clean Mo(110), reaction MoO2Cl2 → MoO2Cl* + Cl* at a full inhibitor layer of chlorotrimethylsilane (bound by SiMe3Cl → SiC3H9* + Cl*; 2.0 per nm²), cell footprint 1.54 nm² / r²SCAN+rVV10 (remark: not checked against measurements; the inhibitors move aside, over an unknown barrier) / ΔE_r for forming the adsorbed products from the non-interacting reactants: -4.41 eV
CH2CH(ads) → C2H2(ads) + H(ads) on TiSi(210) (Si termination, b < c < a setting) / optB88-vdW//rev-vdW-DF2 (remark: not checked against measurements) / surface reaction energy ΔE, each adsorbate in its own cell: 0.08 eV
bare TiN(100), reaction Mo(PhEt)2 → Mo(PhEt)* + PhEt* (Mo(PhEt)2 = bis(ethylbenzene)molybdenum) at a full inhibitor layer of ethanol (bound by EtOH → C2H5O* + ½ H2; 6.7 per nm²), less one molecule per cell,, 1.78 nm² cell / rev-vdW-DF2//r²SCAN+rVV10 (remark: not checked against measurements) / ΔE_r for forming the adsorbed products from the non-interacting reactants: -0.24 eV
amorphous Si3N4 with 4.3 NH2 and 4.3 NH per nm², reaction Ru(dmbd)(CO)3 → Ru(dmbd)(CO)2* + CO (Ru(dmbd)(CO)3 = tricarbonyl(2,3-dimethylbutadiene)ruthenium) at a full inhibitor layer of acetylacetone (enol) (bound by Hacac + NH2* → C5H7O2* + NH3; 3.4 per nm²), less one molecule per cell,, 1.16 nm² cell / HSE06-D3(BJ)//r²SCAN+rVV10 (remark: not checked against measurements; a spectator ligand has slipped on or left its metal; its edge-sharing tetrahedra may be unusually reactive; one patch of a glass that a learned potential made; the slab has a lower form) / ΔE_rxn (separated reactants → separated products): 2.11 eV
H-transfer step from adsorbed CH3CH2CH3 to the Ir(211) surface, CH3CH2CH3* → CH3CH2CH2* + H* / rev-vdW-DF2 (remark: not checked against measurements) / surface reaction energy ΔE, each adsorbate in its own cell: -0.77 eV
H-transfer step from adsorbed Ru(C2H5)F4 to the Ru(0001) surface, Ru(C2H5)F4* → Ru(C2H4)F4* + H* / optB88-vdW//rev-vdW-DF2 (remark: this method puts whole depositions too far uphill) / surface reaction energy ΔE, each adsorbate in its own cell: -0.34 eV
the reaction cyclo[C(CH2CH3)(SiH)CHCHCHCH]* → (EtCp)* + SiH* on Ni/Si-terminated NiSi(010) (axes b < a < c) / RPBE//rev-vdW-DF2 (remark: not checked against measurements) / surface reaction energy ΔE, each adsorbate in its own cell: -0.41 eV
methylated amorphous SiO2 (a model of SiOCH), with 2.8 Si-CH3 and 1.4 OH per nm², reaction O-H* + Ru(EtCp)2 → O-Ru(EtCp)* + EtCpH (Ru(EtCp)2 = bis(ethylcyclopentadienyl)ruthenium) at a full inhibitor layer of benzoic acid (bound by PhCOOH + OH* → C7H5O2* + H2O; 0.7 per nm²), 1.45 nm² cell / ωB97M-V//r²SCAN+rVV10 (remark: not checked against measurements; one patch of a glass that a learned potential made; the separated products may be too high; the slab may have a lower form) / ΔE_rxn (separated reactants → separated products): 2.41 eV
Al(111) with 0.9 H per nm² on its terrace, etch step *AlH + *H → AlH2(g) (the Al is an adatom, and takes H from the terrace), 1.10 nm² cell / rev-vdW-DF2//r²SCAN+rVV10 (remark: not checked against measurements; the initial surface has a lower form) / energy change of the surface reaction up to the adsorbed products, without desorption: -0.53 eV
H-capped germanium (100)-(2×1) surface, one H on each atom of the dimers, reaction SnCl4 → SnCl3* + Cl*, cell footprint 1.28 nm² / optB88-vdW//r²SCAN+rVV10 (remark: not checked against measurements) / ΔE_r for forming the adsorbed products from the non-interacting reactants: -1.01 eV
acac_ad + CH3OH_ad → Hacac_ad + CH3O_ad on the (111) surface of Pt, Hacac: acetylacetone (enol), acac: acetylacetonate / optB88-vdW//rev-vdW-DF2 (remark: not checked against measurements) / surface reaction energy ΔE, each adsorbate in its own cell: 0.26 eV
H-terminated Si(111) with one H per top-layer Si atom, etch step (*Si)GeBr3 + H(g) → *Si• + GeHBr3(g) (H• breaking the last Ge-Si back bond, from the Ge side), simulation cell with a 1.15 nm² cross-section parallel to the surface / HSE06-D3(BJ)//r²SCAN+rVV10 with a CCSD(T) cluster correction (remark: not checked against measurements; its electronic state is in doubt) / reaction energy from the separated reactants to the adsorbed products, before desorption: -0.81 eV / desorption energy of the gaseous reaction product: 0.51 eV
elementary step CH2OH* → HCHO* + H* over the silicon-terminated (021) facet of C49-phase TiSi2 (axis convention a < c < b) / optB88-vdW//rev-vdW-DF2 (remark: not checked against measurements; the surface itself rearranges) / surface reaction energy ΔE, each adsorbate in its own cell: -0.53 eV
CHOH(a) → CH(a) + OH(a) at the Si-terminated CoSi2(111) surface / optB88-vdW//rev-vdW-DF2 (remark: not checked against measurements) / surface reaction energy ΔE, each adsorbate in its own cell: -0.39 eV
H-transfer step from adsorbed RhH(PF3)2 to the Rh(111) surface, RhH(PF3)2* → Rh(PF3)2* + H* / RPBE//rev-vdW-DF2 (remark: this method puts whole depositions too far uphill; a bond is so stretched that an adsorbate may be little more than its pieces; a ligand is bound by another atom than usual) / surface reaction energy ΔE, each adsorbate in its own cell: -0.09 eV
CCCHCHCC(a) → CCHCHCC(a) + C(a), NiAl(110), Al/Ni termination / rev-vdW-DF2 (remark: not checked against measurements) / surface reaction energy ΔE, each adsorbate in its own cell: 0.53 eV